Calculated properties

formula, symmetry, system, theory, remark, result
"hydroxylated monoclinic HfO2(-111), with 2.3 terminal OH and 2.3 bridging OH per nm²", -, "reaction O-H* + SiMe2(NMe2)2 → O-SiMe2(NMe2)* + HNMe2 (first ligand exchange), 1.31 nm² cell", RPBE//r2SCAN+rVV10, r2SCAN+rVV10 missed its lab check on barriers; a higher saddle may lie on the way; a lower path may exist; the barrier may be largely the molecule's release from another site, activation energy (largest minimum-to-saddle rise) 0.53 eV
V at the coincidence interface of Ru(0001) with β-Si3N4(0001), -, "one solute per 1.58 nm² of interface, lattice-matched at 25:3 surface cells with a 30° twist, mismatch strain of 2.6% and 2.6% taken up by Si3N4", r²SCAN, "not checked against measurements; an idealized interface, with no sites tried inside the Si3N4; the fracture surfaces are metastable; includes a transfer of charge that parted faces wouldn't have", "E_seg,FS (solute, bulk Ru substitutional site to Si3N4 fracture surface, negative if bound) -0.35 eV"
"In-Ga-Zn oxide (amorphous, 2:1:2 metal atomic ratio)", -, "O atom (bonded to 1 In and 2 Ga; 3.64 Å from the defect) at interstitial H (charge +1; as a hydroxyl; nearest metals In at 2.6 Å, Zn at 2.7 Å, In at 2.7 Å, Ga at 2.7 Å and In at 3.0 Å)", r²SCAN, "not checked against measurements; a learned potential made the glass; without the cell's charged background, about 0.2 eV higher per unit of positive charge; with the core hole its sign may differ", "initial-state contribution to the O 1s binding energy shift from the average over O atoms in the defect-free film 0.23 eV; initial-state contribution to the O 1s binding energy shift, referenced to the same atom with no defect present -0.01 eV"
α-cristobalite SiO2 (101) with silanol number αOH = 4.9 nm⁻² (single silanols), -, "Si atom (in C4H13N2OSi; bonded to O and 2 N, and to O of the surface) of the adsorbed product of the step O-SiH(NMe2)2* + H2O2 → O-Si(NMe2)2(OH)* + H2O (earlier: SiH(NMe2)3 binds at O-H and loses NMe2 as HNMe2), at a coverage of 0.61/nm²", r2SCAN+rVV10, the product may have lower forms, Si–O bond length 1.65 Å; shortest Si–N bond length 1.69 Å; distance from Si to its farthest bonded N neighbor 1.72 Å; interatomic distance of the Si-O bond (adsorbate to substrate) 1.61 Å; vertical offset Δz from the highest non-H atom of the pre-adsorption surface 1.5 Å
AlAs, #216, "Be_Al at the Al core of the perfect 60° dislocation, Burgers vector 1/2⟨110⟩, line along ⟨110⟩, glide plane (111), core structure: glide set, with a 5/7 ring and a single period, one defect per 16.1 Å of line", HSE06 on r2SCAN geometries, "not checked against measurements; includes the potential of a charged line, which depends on the cell", "charge transition level ε(+1/-1) at the dislocation core, relative to the bulk VBM 0.82 eV"
H3O⁺-assisted hydrolysis of Si(OSiH3)(OH)2–OSiH3 (a cluster mimicking SiO2) at the Si–O bond in water, -, "6 additional explicit water molecules, 1 M etchant, associative pathway, not the lowest path found", ωB97M-V/C-PCM//B3LYP-D4, "this method missed its lab check; probably too high, as the hydronium must stay beside the bond", Gibbs free energy of activation ΔG‡ at 25 °C for the greatest climb from the reactants or any previously reached minimum 88.7 kJ mol⁻¹
the transition state of the gas-phase ligand exchange Ti(N(CH3)2)3Cp + Zn(C2H5)2 → Ti(N(CH3)2)2(C2H5)Cp + Zn(N(CH3)2)(C2H5), -, singlet path, ωB97X-D3(BJ), -, abs(ν_imag) 46 cm^-1; total Hirshfeld charge of the reactant 1 fragment -0.05 e
carbon on the oxygen site near the interface of a-Al2O3 on a-InGaZnO4, -, "a-InGaZnO4 side of interface 1, d = 2.8 Å", HISS, one site in one model; shallow levels aren't counted; includes a wider rearrangement of the stack, only stable charge state within the gap of amorphous InGaZnO4 6 e
Ru, P63/mmc, "randomly placed As atoms on Ru sites, 12.0 per 100 lattice sites", LDA on PBEsol geometries, -, density of states at the Fermi level 0.85 states/(eV atom)
β-Si3N4, #176, "Fe in an interstitial position, most stable configuration of each charge state", HSE, the supercell may bias an open shell's anisotropy; not checked against measurements, "change in defect formation energy at -1.5% volumetric strain under hydrostatic deformation, charge state 0 33 meV; change in defect formation energy at +1.5% volumetric strain under hydrostatic deformation, charge state 0 -31 meV; strain-induced shift in formation energy under -2% in-plane biaxial strain on (001), charge state q = 0 -78 meV; strain-induced shift in formation energy under +2% in-plane biaxial strain on (001), charge state q = 0 54 meV; strain-induced shift in formation energy for the lowest-energy defect orientation, uniaxial stress along [100], -1% strain, q = 0 -14 meV; strain-induced shift in formation energy for the lowest-energy defect orientation, uniaxial stress along [100], +1% strain, q = 0 6 meV"
Ruddlesden-Popper Sr4Zr3O10, -, "(001) film at 0% biaxial strain, space group P21/c", GGA-PBEsol, not checked against measurements; the Ruddlesden-Popper cell can't hold tilts that may lower it, "lowest zone-centre optical mode frequency (34-atom cell, LO–TO splitting neglected) 67 cm^-1; ω_max(Γ) (optical modes, 34-atom cell, no LO-TO splitting) 771 cm^-1"
monoclinic ZrO2, #14, "Fe replacing Zr, charge state -1, 5 unpaired electrons", PBEsol (partly with r2SCAN force constants) + T-matrix, not checked against measurements; the defect's scattering is probably a little low; a charged defect's resonance can depend on the cell's size; leaves out scattering by the defect's spin or reorientation; the host's anharmonic force constants fit less well than usual, "lowest resonance frequency of phonon scattering from scattering phase shifts, sharp and broad resonances alike 6.6 THz"
As_Ga defect in a free-standing GaS monolayer, -, -, HSE, "such sites, shapes and spins missed their lab check", "net spin magnetic moment (q = +2) 0.0 μ_B; nearest-neighbor As–S distance in charge state +2 2.25 Å; q_Bader(As), charge state +2 0.76 e; net spin magnetic moment (q = +1) 1 μ_B; nearest-neighbor As–S distance in charge state +1 2.26 Å; q_Bader(As), charge state +1 0.52 e"
fluorine solute at the Σ5 (210)[001] coincidence-site-lattice symmetric tilt boundary in bcc tungsten, -, one impurity atom per 0.90 nm², RPBE, the same calculation in r2SCAN missed its lab check, "minimum segregation energy over all sites, relative to a substitutional site in bulk W (negative if bound) -3.11 eV"
V_O–2H complex near the interface of SiO2 on the polar GaN faces, -, "1.4 Å inside the a-SiO2 layer, measured from interface 2 with the N-face (000-1) of GaN", HSE, one site in one model; the passivant doesn't stay bonded at the defect; a nearby site is lower; a lower state of another sort isn't counted; includes a wider rearrangement of the stack; this method missed its lab check, (+4/+2) charge transition level above the VBM of GaN 1.11 eV
surface step Ir(acac)(CO)2* → Ir(CO)2* + acac* on the iridium (111) surface predosed with 7.4 O per nm², -, "1.61 nm² cell, acac: acetylacetonate", RPBE//rev-vdW-DF2, "the barrier may be far too high, as the path may not begin at the reactant's lowest pose; DFT didn't follow the whole path; the reactant is unbound in this method, so this means little", Ea from the adsorbed reactant 1.91 eV
gaseous BBr, -, name: boron monobromide, binary-encounter-Bethe (BEB) theory on Hartree-Fock orbitals with an ωB97M-V threshold, this method missed its lab check, total electron ionization (EI) cross-section maximum 5.91 Å²
amorphous In-Ga-O with In:Ga = 2:1, -, "O atom (bonded to 2 In and 1 Ga; to 3 In and 1 Ga without the defect; 2.80 Å from the defect) at an O vacancy (charge +2; the missing O was bonded to 1 In and 2 Ga; nearest metals Ga at 2.6 Å, In at 2.7 Å, In at 2.9 Å, Ga at 2.9 Å and Ga at 3.5 Å)", r²SCAN, such values missed their lab check; a learned potential made the glass; includes a lasting rearrangement of the glass, oxygen-17 quadrupolar coupling C_Q 4.98 MHz; electric field gradient asymmetry parameter 0.66
elementary step MoCl5* → MoCl4* + Cl* on Al-covered Mo(321) with 5.4 preadsorbed Al atoms per nm², -, supercell area of 1.11 nm², harmonic transition-state theory on optB88-vdW//rev-vdW-DF2, "the same calculation in rev-vdW-DF2 missed its lab check on clean surfaces' barriers; may be too fast, as any rise to the separated fragments isn't counted", log10 of the reaction probability per gas-surface collision at 300 °C 0.0
PtSi, #62, "isolated [001] nanowire with a diameter of 0.95 nm, made, 28 atoms per unit cell, composition Pt14Si14, T = 300 K, transport along the wire axis", r²SCAN, not checked against measurements; partly reconstructed from the ideal cut, G_ball (ΔEF = -0.2 eV) 1.72 G₀; G_ball (ΔEF = -0.1 eV) 1.27 G₀; G_ball (ΔEF = +0.1 eV) 2.88 G₀; G_ball (ΔEF = +0.2 eV) 1.76 G₀
aqueous [Zr(C4H2O4)(OH)2(H2O)2], -, "octahedral, singlet, ligand bound by 2 carboxyl O; ligand, in any protonation state: maleate", ωB97M-V/SMD//B3LYP-D4 with 12 explicit outer waters, -, net IAO charge on the outer-sphere waters 0.18 e
amorphous In-Ga-Zn oxide (In:Ga:Zn = 3:2:1), -, "Ga atom (with a share of the trapped electrons; neighbours O at 1.88, 1.93 and 2.02 Å; nearest metal Zn at 2.65 Å; 1.6 Å from the defect) at an O vacancy (charge 0; the missing O was bonded to 1 In, 1 Ga and 1 Zn; nearest metals Zn at 1.6 Å, Ga at 1.6 Å, In at 2.2 Å, Ga at 3.2 Å and Ga at 3.7 Å)", r2SCAN ΔSCF, not checked against measurements; a learned potential made the glass, core-electron binding energy shift ΔCEBE of Ga 2p from the Ga mean in the defect-free film -0.46 eV
amorphous In-Zn oxide (In:Zn = 1:5), -, "O atom (bonded to 4 Zn; 2.69 Å from the defect) at two interstitial H from a split H2 (charge 0; as one H on metal and a hydroxyl; the metals nearest to either H are Zn at 1.7 Å, Zn at 1.7 Å, Zn at 2.3 Å, Zn at 2.4 Å and Zn at 2.6 Å)", r²SCAN, such values missed their lab check; a learned potential made the glass, oxygen-17 quadrupolar coupling C_Q 2.62 MHz; electric field gradient asymmetry parameter 0.81
gaseous SO2Cl2, -, name: sulfuryl chloride, binary-encounter-Bethe (BEB) theory on Hartree-Fock orbitals with an ωB97M-V threshold, not checked against measurements, electron-impact total ionization cross section (TICS) at 15 eV 0.376 Å²
Au, #225, solute Cd atoms, PBEsol on r2SCAN geometries, the same calculation in r2SCAN missed its lab check on differences between solutes, "activation energy for vacancy-mediated diffusion at equilibrium, referenced to the most stable site 1.28 eV"
HfZrO4, Pc, "Sr on Hf's site next to W on Hf's site, an ordered alloy, in its lowest form at each charge", HSE, it may have changed its form; not checked against measurements, "change in defect formation energy at +1.5% volumetric strain under hydrostatic deformation, charge state 0 -210 meV; strain-induced shift in formation energy under +2% in-plane biaxial strain on (001), charge state q = 0 -569 meV"
O monovacancy close to the am-SiO2/beta-Ga2O3(-201) heterointerface, -, "1.7 Å into the β-Ga2O3 from interface 1, total charge +2, reaction: H in the O vacancy + H on a nearby anion → the vacancy + H2", HSE, one path at one site in one model; the reactants have a lower arrangement; not checked against measurements, energy barrier from the initial state to the transition state 1.13 eV; reaction energy (negative = exothermic) 0.50 eV
"In-Ga-Zn oxide (amorphous, 1:2:1 metal atomic ratio)", -, "In atom (bonded to 5 O; 3.08 Å from the defect) at an O vacancy holding one H (charge -1; as H on metal; the missing O was bonded to 1 In and 2 Ga; nearest metals Ga at 1.7 Å, Ga at 2.1 Å, Ga at 2.5 Å, In at 3.2 Å and In at 3.4 Å)", r²SCAN, "such values missed their lab check, which had only other elements; a learned potential made the glass; metals trap two of the electrons, and in HSE06 such forms are almost never as stable as charge +1; includes a lasting rearrangement of the glass", ¹¹⁵In NMR quadrupolar coupling parameter C_Q -285 MHz; electric field gradient asymmetry parameter 0.50
amorphous In-Ga-O with In:Ga = 1:2, -, "O atom (bonded to 2 In and 1 Ga; 3.79 Å from the defect) at an O vacancy holding one H (charge +1; as H on metal; the missing O was bonded to 3 Ga; nearest metals Ga at 1.6 Å, Ga at 2.8 Å, Ga at 2.9 Å, In at 3.1 Å and Ga at 3.5 Å)", LAK on r2SCAN geometries, such values missed their lab check; a learned potential made the glass, oxygen-17 quadrupolar coupling C_Q 5.26 MHz
the aqueous cleavage of the Mo-O bond of MoO2(OH)-OMoO2OH (a cluster model of MoO3) by H3PO4, -, "2 further explicit waters, etchant at 1 mol/L, a path on which the metal first binds the new group", ωB97M-V/C-PCM//B3LYP-D4, "this method missed its lab check; includes the metal's uptake of water; the metal may hold too few waters; forms with a further bridge, which can be much lower, were left out", ΔG of the product complex vs. separated reactants (25 °C) -24.3 kJ mol⁻¹
ferroelectric orthorhombic (Pca2_1) Hf0.5Zr0.5O2 with 1.56% uncompensated oxygen vacancies (per O site), -, "ε = +2% (biaxial), (111) film, Hf16Zr16O63 SQS supercell, uniform P reversal, oxygen moving across the cation planes via a Pbcm structure", r²SCAN, the same calculation in r2SCAN+rVV10 missed its lab check; real films switch at far lower fields, "forward intrinsic coercive field (maximum-slope estimate from the switching path) 16.2 MV/cm; intrinsic coercive field from the maximum slope of the switching path, backward 17.1 MV/cm"
surface reaction Si2H6(ads) → 2 SiH3(ads) on Si-terminated tetragonal MoSi2(112) with 19.4 Mo per nm² coadsorbed, -, supercell area of 1.24 nm², harmonic transition-state theory on rev-vdW-DF2, "this method missed its lab check on clean surfaces' barriers; the surface itself rearranges; an adsorbed state may be short-lived; the layer rearranges into a lower form than its reference; the path may rise further; only an estimate, as no saddle converged; further bonds break past the saddle", log10 of the backward rate constant in site⁻¹ s⁻¹ at 300 °C and unit coverages -6.3